DFT results

| formula | case | method | remark | result |
|---|---|---|---|---|
| amorphous In-Ga-Zn oxide (In:Ga:Zn = 1:4:1) | O atom (bonded to 1 In and 2 Ga at 1.97 to 2.07 Å), defect-free, quenched sample 5 | LAK on r2SCAN geometries | such values missed their lab check; a learned potential made the glass | C_Q (e²qQ/h) of ¹⁷O 3.00 MHz |
| amorphous Ga-Zn mixed oxide with a molar Ga-to-Zn ratio of 1:1 | O atom (bonded to 2 Ga and 2 Zn; 2.48 Å from the defect) at an O vacancy (charge 0; the missing O was bonded to 1 Ga and 2 Zn; nearest metals Ga at 1.5 Å, Zn at 1.8 Å, Zn at 2.1 Å, Ga at 2.8 Å and Ga at 3.3 Å) | r²SCAN | such values missed their lab check; a learned potential made the glass | C_Q (e²qQ/h) of ¹⁷O 1.80 MHz; asymmetry parameter η of the electric field gradient tensor 0.58 |
| amorphous In-Ga mixed oxide with a molar In-to-Ga ratio of 1:5 | O atom (bonded to 3 Ga at 1.85 to 1.94 Å), defect-free, melt-quenched sample 6 | LAK on r2SCAN geometries | such values missed their lab check; a learned potential made the glass | C_Q (e²qQ/h) of ¹⁷O 6.06 MHz |
| amorphous In-Zn mixed oxide with a molar In-to-Zn ratio of 1:2 | O atom (bonded to 2 In and 2 Zn; 2.78 Å from the defect) at interstitial H (charge +1; as a hydroxyl; nearest metals Zn at 2.5 Å, In at 2.6 Å, Zn at 2.6 Å, Zn at 2.6 Å and In at 3.0 Å) | HSE06 on r2SCAN geometries | such values missed their lab check; a learned potential made the glass; includes a lasting rearrangement of the glass | C_Q (e²qQ/h) of ¹⁷O -2.54 MHz |
| a-InGaZnO (In:Ga:Zn = 2:3:1) | O atom (bonded to 2 In and 1 Ga; 3.11 Å from the defect) at interstitial H (charge -1; as H on metal; nearest metals Zn at 1.7 Å, Zn at 2.0 Å, In at 2.4 Å, In at 2.8 Å and Ga at 3.6 Å) | LAK on r2SCAN geometries | such values missed their lab check; a learned potential made the glass; usually not the lowest form at this charge; includes a lasting rearrangement of the glass | C_Q (e²qQ/h) of ¹⁷O 5.32 MHz |
| a-InGaZnO (In:Ga:Zn = 3:2:1) | O atom (bonded to 3 In and 1 Ga; 3.30 Å from the defect) at an O vacancy (charge 0; the missing O was bonded to 1 Ga and 3 Zn; nearest metals Zn at 1.6 Å, Ga at 1.7 Å, Zn at 2.3 Å, Zn at 2.5 Å and In at 3.2 Å) | HSE06 on r2SCAN geometries | such values missed their lab check; a learned potential made the glass | C_Q (e²qQ/h) of ¹⁷O 2.73 MHz |
| amorphous Ga-Zn mixed oxide with a molar Ga-to-Zn ratio of 2:1 | O atom (bonded to 2 Ga and 1 Zn at 1.87 to 1.94 Å), defect-free, melt-quenched sample 7 | r2SCAN with semicore states | such values missed their lab check; a learned potential made the glass | C_Q (e²qQ/h) of ¹⁷O 6.44 MHz |
| amorphous In-Ga mixed oxide with a molar In-to-Ga ratio of 3:1 | O atom (bonded to 4 In at 2.14 to 2.27 Å), defect-free, melt-quenched sample 6 | r2SCAN with semicore states | such values missed their lab check; a learned potential made the glass | C_Q (e²qQ/h) of ¹⁷O -1.96 MHz |
| amorphous In-Zn mixed oxide with a molar In-to-Zn ratio of 2:1 | O atom (bonded to 2 In and 1 Zn; 3.69 Å from the defect) at an O vacancy (charge 0; the missing O was bonded to 3 In; nearest metals In at 1.6 Å, In at 2.0 Å, In at 2.1 Å, Zn at 3.6 Å and Zn at 3.6 Å) | LAK on r2SCAN geometries | such values missed their lab check; a learned potential made the glass | C_Q (e²qQ/h) of ¹⁷O 2.78 MHz |
| amorphous In-Ga mixed oxide with a molar In-to-Ga ratio of 1:2 | O atom (bonded to 1 In and 2 Ga; 3.62 Å from the defect) at an O vacancy holding two H (charge +2; as one H on metal and a hydroxyl; the missing O was bonded to 1 In and 2 Ga; nearest metals Ga at 1.9 Å, In at 2.2 Å, Ga at 2.5 Å, Ga at 2.8 Å and Ga at 3.6 Å) | LAK on r2SCAN geometries | such values missed their lab check; a learned potential made the glass | C_Q (e²qQ/h) of ¹⁷O 4.46 MHz |
| a-InGaZnO (In:Ga:Zn = 1:3:6) | O atom (bonded to 2 Ga and 1 Zn; 2.73 Å from the defect) at an O vacancy (charge 0; the missing O was bonded to 2 Ga and 1 Zn; nearest metals Ga at 1.5 Å, Ga at 1.6 Å, Zn at 2.4 Å, Ga at 3.3 Å and Zn at 3.5 Å) | LAK on r2SCAN geometries | such values missed their lab check; a learned potential made the glass | C_Q (e²qQ/h) of ¹⁷O 4.36 MHz |
| amorphous In-Zn mixed oxide with a molar In-to-Zn ratio of 5:1 | O atom (bonded to 2 In and 2 Zn; 2.27 Å from the defect) at an O vacancy holding two H (charge +2; as one H on metal and a hydroxyl; the missing O was bonded to 3 In; nearest metals In at 2.0 Å, In at 2.3 Å, In at 2.7 Å, Zn at 2.8 Å and In at 3.5 Å) | LAK on r2SCAN geometries | such values missed their lab check; a learned potential made the glass | C_Q (e²qQ/h) of ¹⁷O -1.20 MHz |
| amorphous InGaZnO4 of low density (4.75 g/cm³) | O atom (bonded to 2 In and 1 Ga; to 2 In, 1 Ga and 1 Zn without the defect; 2.73 Å from the defect) at an O vacancy holding two H (charge 0; as two H on metals; the missing O was bonded to 2 In, 1 Ga and 1 Zn; nearest metals In at 2.0 Å, Ga at 2.3 Å, Zn at 2.6 Å, In at 2.6 Å and Zn at 3.5 Å) | r²SCAN | such values missed their lab check; a learned potential made the glass; includes a lasting rearrangement of the glass | C_Q (e²qQ/h) of ¹⁷O 3.11 MHz; asymmetry parameter η of the electric field gradient tensor 0.58 |
| amorphous Ga-Zn mixed oxide with a molar Ga-to-Zn ratio of 1:5 | O atom (bonded to 1 Ga and 2 Zn; 2.99 Å from the defect) at interstitial H (charge -1; as a hydroxyl; nearest metals Ga at 2.3 Å, Zn at 2.6 Å, Zn at 2.7 Å, Ga at 2.7 Å and Ga at 3.4 Å) | LAK on r2SCAN geometries | such values missed their lab check; a learned potential made the glass; metals trap two of the electrons, and in HSE06 such forms are almost never as stable as charge +1 | C_Q (e²qQ/h) of ¹⁷O 4.62 MHz |